Simulation summary

According to transition-state theory on optB88-vdW//r2SCAN+rVV10, the reaction [C4H12NSi]* + Mo(cht)(CO)3 → [C4H12NSi]Mo(cht)(CO)2* + CO (Mo(cht)(CO)3 = tricarbonyl(cycloheptatriene)molybdenum) at a full inhibitor layer of bis(dimethylamino)dimethylsilane (bound by SiMe2(NMe2)2 + H* → SiC4H12N* + C2H7N; 1.8 per nm²) on OH-terminated amorphous Al₂O₃ (7.2 OH nm⁻²) (supercell area 1.11 nm², p_gas = 10 Pa) (remark: not checked against measurements; a spectator ligand has slipped on or left its metal; an unconfirmed saddle; one patch of a glass that a learned potential made; the slab has a lower form; with estimated vibrations) has a log10(r_net / s⁻¹) per site at 150 °C, competing reactions neglected of -14.3, a log10(r_net / s⁻¹) per site at 250 °C, competing reactions neglected of -12.0 and a log10(r_net / s⁻¹) per site at 350 °C, competing reactions neglected of -10.4. At the HSE06 on r2SCAN geometries level, an O atom (bonded to 2 Ga and 1 Zn; 3.27 Å from the defect) at an O vacancy holding one H (charge +1; as H on metal; the missing O was bonded to 3 Ga; nearest metals Ga at 1.7 Å, Ga at 1.8 Å, Ga at 2.2 Å, Ga at 3.5 Å and Ga at 3.5 Å) in amorphous Ga-Zn oxide (Ga:Zn = 5:1) (remark: such values missed their lab check; a learned potential made the glass) shows a NQCC C_Q for ¹⁷O of 4.36 MHz. According to one-shot HSE06 on r2SCAN+rVV10 orbitals and geometries, a free-standing HfO₂ slab (parent phase: polar orthorhombic Pca21, orientation: (101), cation layers: 4) (3 adsorbed H₂O per face in a 36 Å² cell, negative face given 1 H⁺ taken from the positive face, polar direction c) (remark: not checked against measurements) has a surface formation energy (mean of both faces, relative to the crystal and free H2O at 0 K) of -0.03 J/m^2, a relative energy ΔE taking the bulk m-phase (P21/c) and isolated H₂O at 0 K as zero of 53.4 meV per cation, a bulk energy of the parent phase with respect to monoclinic P21/c bulk of 71.9 meV per cation and a H₂O adsorption energy per cell relative to the bare film (negative = favorable) of -8.292 eV. At the PBEsol level, wurtzite AlN doped with 4.17% B on the cation sites (film orientation (0001), +3% biaxial strain, Al₄₆B₂N₄₈ simulation cell, one quasi-random structure) (remark: not checked against measurements) shows a cell length a of 3.184 Å and a c of 4.851 Å. At the r2SCAN with semicore states level, an O atom (bonded to 2 In and 2 Zn at 1.97 to 2.16 Å) in amorphous InGaZnO4 (cooled at 270 K/ps) (defect-free, quenched sample 4) (remark: such values missed their lab check; a learned potential made the glass) shows a NQCC C_Q for ¹⁷O of -1.88 MHz. At the optB88-vdW//rev-vdW-DF2 level, Al(C2H5)2Cp adsorbed on Al/Sc-terminated Al3Sc(111) (remark: the same calculation in rev-vdW-DF2 missed its lab check on binding energies) shows a harmonic Gibbs free energy of adsorption at 10 Pa and 200 °C of -0.05 eV, a harmonic Gibbs free energy of adsorption at 10 Pa and 300 °C of 0.27 eV and a harmonic Gibbs free energy of adsorption at 10 Pa and 400 °C of 0.58 eV. At the r2SCAN-D4/SMD//B3LYP-D4 level, the aqueous oxidation of the Si-Si bond of SiH2(SiH3)-SiH3 (a cluster model of silicon) by H2O2 with F⁻ (3 more explicit waters, c(etchant) = 1 mol/L, etchant preassembled, oxidation in multiple steps) (remark: this method missed its lab check) shows a ΔG‡ at 25 °C (maximum rise in G from the reactants or any prior minimum) of 66.8 kJ/mol and a log10 of the per-bond transition state theory rate in s⁻¹ at 25 °C with 1 M preformed etchant complex of 1.1. According to rev-vdW-DF2//r2SCAN+rVV10, the reaction Ru(acac)2(CO)2 → Ru(acac)2(CO)* + CO (Ru(acac)2(CO)2 = bis(acetylacetonato)dicarbonylruthenium) at a full inhibitor layer of (dimethylamino)trimethylsilane (bound by SiMe3(NMe2) + H* → SiC3H9* + C2H7N; 0.7 per nm²) on methylated amorphous SiO₂ as a model for SiOCH, with 2.8 Si–CH₃ nm⁻² and 1.4 OH nm⁻² (A = 1.45 nm² per cell) (remark: not checked against measurements; one patch of a glass that a learned potential made; the slab may have a lower form) has an apparent barrier (transition state vs. separated reactants) of 1.36 eV, an energy barrier with respect to the adsorbed state of 2.27 eV, a transition-state energy difference between the inhibited and uninhibited surfaces (inhibited − uninhibited, each at its best site) of 0.45 eV, a ΔE_rxn (separated reactants → adsorbed products) of 1.25 eV and a ΔEr for non-interacting reactants going to non-interacting products of 1.45 eV. At the r2SCAN level, interfacial Ru in the Cu(111)/Al₂O₃(0001) coincidence interface (alpha polymorph of Al₂O₃, Al-terminated) (area per solute 0.72 nm², supercell with 13:4 surface cells, rotation angle 13.9°, in-plane strains in Al₂O₃ of -4.2% and -4.2%) (remark: this method missed its lab check; an idealized interface, with no sites tried inside the Al2O3; the cell's two interfaces act on each other across the thin layer; the fracture surfaces are metastable) shows a free-surface minus interface segregation energy per solute atom (Rice-Wang, negative = embrittling), with the solute on the Cu fracture surface of -0.03 eV and a segregation-induced change in ideal work of fracture per unit area, solute ending up on the Cu fracture surface of -0.01 J/m^2. According to r2SCAN, the Hᵢ-Al_Ga complex in monoclinic gallium oxide (charge state +1, at the Ga site coordinated by 6 O at 1.94–2.08 Å) has a mean Bader charge on 2 O atoms at 1.5 Å from the defect centre of -1.40 e, a net atomic charge from Bader analysis for one O atom 2.0 Å from the center of the defect of -1.38 e, a net atomic charge from Bader analysis for one O atom 2.2 Å from the center of the defect of -1.31 e, a net atomic charge from Bader analysis for one Ga atom 2.5 Å from the center of the defect of 1.91 e, a mean Bader charge on 2 Ga atoms at 2.6 Å from the defect centre of 1.90 e and a net atomic charge from Bader analysis for one O atom 2.8 Å from the center of the defect of -1.39 e. At the r2SCAN level, Sn at the Σ13 (510)[001] symmetric tilt grain boundary in bcc Mo (replacing molybdenum 1.3 Å from the grain-boundary plane, one solute atom for every 0.76 nm²) (remark: this method missed its lab check) shows an E_seg relative to a substitutional site in bulk Mo (negative if bound) of -0.42 eV. At the ωB97M-V//PBE0-D3(BJ) level, the gas-phase reaction WOF4(PH3) → WOF4 + PH3 (remark: this method missed its lab check) shows a BDE at 298 K of 42.0 kJ/mol, a ΔG_rxn at 298 K and 1 bar of 7 kJ/mol, a ΔG_rxn at 500 K and 1 bar of -19 kJ/mol and a ΔG_rxn at 700 K and 1 bar of -44 kJ/mol. At the LC-ωPBE-D3(BJ)/SMD//B3LYP-D4 with no outer waters level, the aqueous conversion of [Cu(C2H7NO)(H2O)2]⁺ (T-shaped, singlet, ligand bound by 1 amine N, protonated at alcohol O) to [Cu(C2H7NO)(H2O)3]⁺ (seesaw, singlet, ligand bound by 1 amine N, protonated at alcohol O) (balanced by liquid water; ligand, in any protonation state: ethanolamine) (remark: not checked against measurements) shows a standard Gibbs energy change at 25 °C of 15.6 kJ/mol. According to r2SCAN, In substituting for Si at the (111) coherent twin boundary in silicon carbide (SiC) (No. 216) (rotation twin, q = -1) has a Bader charge of In at the site nearest the fault plane of 1.24 e, a nearest-neighbor distance of In on the site nearest the fault plane of 2.124 Å, a Bader charge of In far from the fault of 1.24 e and a shortest bond length of In in the bulk-like region away from the fault of 2.123 Å. At the transition-state theory on rev-vdW-DF2//r2SCAN+rVV10 level, the reaction MoO2Cl2 → MoOCl2* + O* at a full inhibitor layer of bis(dimethylamino)dimethylsilane (bound by SiMe2(NMe2)2 → SiC6H17N2* + ½ H2; 1.9 per nm²) on clean Ru(0001) surface (supercell area 1.57 nm², p_gas = 10 Pa) (remark: not checked against measurements; from a constrained structure, not a true saddle; the adsorbed precursor is ionized, so this holds only at about one per cell; the inhibitors move aside, over an unknown barrier; the rate leaves out the wait in a deeper state, so may be far too fast; the top may be a constrained point on the way into the layer; with estimated vibrations) shows a log10(k/s⁻¹) from the adsorbed state at 400 °C of 10.4. According to ωB97M-V/C-PCM//B3LYP-D4 with no outer waters, ligand exchange between [Ge(OH)₅]⁻ and C₂H₄O₂ yielding [Ge(C₂H₃O₂)(OH)₄]⁻ and H₂O in aqueous solution (ligand, in any protonation state: acetate) (remark: not checked against measurements, and ωB97M-V/SMD's mean absolute error on binding constants is 8.1 log units) has a log10 equilibrium constant (25 °C) of 6.2.